Computed values

Compound	Space group	System	Theory	Remark	Result	experiment
Mg2OS	#59	neutral interstitial S, 32-site supercell	LAK	-	calculated widest band gap in the vicinity of the Fermi level 3.888 eV; calculated E_LUMO − E_HOMO 3.888 eV	-
Al2O3	Pbcn	Zn substituting for Al, 1 in 16	HSE06	-	calculated widest band gap in the vicinity of the Fermi level 6.069 eV; calculated E_LUMO − E_HOMO 0.762 eV; total magnetic moment per cell 1 Bohr magnetons; largest on-site spin moment 0.257 Bohr magnetons	undoped Al2O3 (phase not stated): band gap 8.8 eV (direct)
LaIn2BiSe4	#10	S-for-Se substitution (next to 2 Bi, 3 In and 1 La), 1 in every 16 substituted	M06-2X	doubtful: the cells may differ in a second way, such as a distortion that only some of them made, so their differences needn't come from the stated change	calculated widest band gap in the vicinity of the Fermi level 2.605 eV; calculated E_LUMO − E_HOMO 2.605 eV	-
Na2ZnGe2Se6	#69	-	HSE06	-	calculated widest band gap in the vicinity of the Fermi level 2.426 eV; calculated E_LUMO − E_HOMO 2.426 eV	Na2ZnGe2Se6 (tetragonal): band gap 2.36 eV